Computed values

1. AlInN2 (P3m1), [0001] axis strained uniaxially by +0.5%: PBEsol energy difference ΔE with respect to the unstrained lattice 0.272 meV per atom, axial stress under uniaxial loading (tensile positive) 1.420 GPa
2. SiO2 (Pna21), [001] axis strained uniaxially by -1.5%: Tersoff (force field) energy difference ΔE with respect to the unstrained lattice 1.015 meV per atom, axial stress under uniaxial loading (tensile positive) -1.366 GPa
3. NbHf2VC4 (Pmmm), -3% (001) biaxial strain: r2SCAN (remark: doubtful) energy difference ΔE with respect to the unstrained lattice 41.07 meV per atom
4. Ni3CoHf6Si6 (Cm), +1.5% (001) biaxial strain: PET-OMat-S (machine-learned potential) energy difference ΔE with respect to the unstrained lattice 6.425 meV per atom, average in-plane stress (tensile positive) 4.383 GPa
5. 4H-Ge, -1.5% (10-10) biaxial strain: r2SCAN energy difference ΔE with respect to the unstrained lattice 5.890 meV per atom, average in-plane stress (tensile positive) -2.781 GPa
6. sphalerite (ZnS), -1.5% (110) biaxial strain: Stillinger-Weber (force field) energy difference ΔE with respect to the unstrained lattice 3.011 meV per atom, average in-plane stress (tensile positive) -1.747 GPa
7. MgSn2O3, sheet, +2% uniaxial strain along a shortest lattice vector: LDA energy difference ΔE with respect to the unstrained lattice 3.416 meV per atom, 2D uniaxial stress σ (positive in tension) 1.644 N/m
8. anhydrite (CaSO4), [100] axis strained uniaxially by -1.6%: MACE-MPA-0 (machine-learned potential) energy difference ΔE with respect to the unstrained lattice 1.091 meV per atom, axial stress under uniaxial loading (tensile positive) -1.708 GPa
9. CoIr7Sc4 (C2/m), [001] axis strained uniaxially by +1.6%: r2SCAN (remark: doubtful: it includes the strain energy of another functional's geometry) energy difference ΔE with respect to the unstrained lattice 1.119 meV per atom
10. CuPtAsS2 (Cmc21), [010] axis strained uniaxially by -2.4%: PBEsol energy difference ΔE with respect to the unstrained lattice 3.572 meV per atom, axial stress under uniaxial loading (tensile positive) -2.793 GPa
11. ZnGaInO4 (R3m), -0.75% (0001) biaxial strain: PBE energy difference ΔE with respect to the unstrained lattice 1.108 meV per atom, average in-plane stress (tensile positive) -1.966 GPa
12. ScYN2 (P4/mmm), uniaxially strained by -4.5% along [100], zero transverse strain: PET-OMat-S (machine-learned potential) energy difference ΔE with respect to the unstrained lattice 31.33 meV per atom, axial stress under uniaxial loading (tensile positive) -17.62 GPa
13. HfTiSi2O8 (Pmmm), -4.5% biaxial strain in the (010) plane: PET-OMAD-S+D3(BJ) (machine-learned potential) energy difference ΔE with respect to the unstrained lattice 93.24 meV per atom, average in-plane stress (tensile positive) -37.68 GPa
14. In6As3SbP2 (P31m), -3% uniaxial strain along [0001], other dimensions held: PBEsol energy difference ΔE with respect to the unstrained lattice 8.714 meV per atom, axial stress under uniaxial loading (tensile positive) -3.405 GPa
15. Sn3SiGe4 (P3m1), -1.5% (11-20) biaxial strain: r2SCAN (remark: doubtful) energy difference ΔE with respect to the unstrained lattice 3.653 meV per atom
16. Ti2ZrSr3O9 (P-3m1), uniaxially strained by +3% along [0001], zero transverse strain: rigid-ion Morse (force field) energy difference ΔE with respect to the unstrained lattice 10.51 meV per atom, axial stress under uniaxial loading (tensile positive) 8.538 GPa
17. hedenbergite (FeCaSi2O6), [001] axis strained uniaxially by -1.5%: PET-OMat-S (machine-learned potential) energy difference ΔE with respect to the unstrained lattice 1.034 meV per atom, axial stress under uniaxial loading (tensile positive) -1.849 GPa
18. zinc-blende ZnSe (F-43m), -1% uniaxial strain along [111]: MACE-MPA-0 (machine-learned potential) energy difference ΔE with respect to the unstrained lattice 0.689 meV per atom, axial stress under uniaxial loading (tensile positive) -0.923 GPa
19. Mg3Al3InSc2O12 (Cm), +1.5% (001) biaxial strain: r2SCAN energy difference ΔE with respect to the unstrained lattice 4.328 meV per atom, average in-plane stress (tensile positive) 4.391 GPa
20. BiGaNi6 (Pmm2), +3% (010) biaxial strain: PET-OMat-S (machine-learned potential) energy difference ΔE with respect to the unstrained lattice 13.02 meV per atom, average in-plane stress (tensile positive) 5.852 GPa
21. Zr2SrBaO6 (Pmm2), [010] axis strained uniaxially by -0.5%: PBEsol energy difference ΔE with respect to the unstrained lattice 0.361 meV per atom, axial stress under uniaxial loading (tensile positive) -1.376 GPa
22. Nb2CN (P4/nmm), uniaxially strained by +4.5% along [001], zero transverse strain: PET-MAD-S 1.6 (machine-learned potential) energy difference ΔE with respect to the unstrained lattice 29.90 meV per atom, axial stress under uniaxial loading (tensile positive) 17.07 GPa
23. Zn3MgO4 (Amm2), [100] axis strained uniaxially by -1%: PET-OMAD-S (machine-learned potential) energy difference ΔE with respect to the unstrained lattice 0.471 meV per atom, axial stress under uniaxial loading (tensile positive) -1.204 GPa
24. In3GaO6 (Pm), [100] axis strained uniaxially by +1%: PET-OMat-S (machine-learned potential) energy difference ΔE with respect to the unstrained lattice 0.615 meV per atom, axial stress under uniaxial loading (tensile positive) 1.525 GPa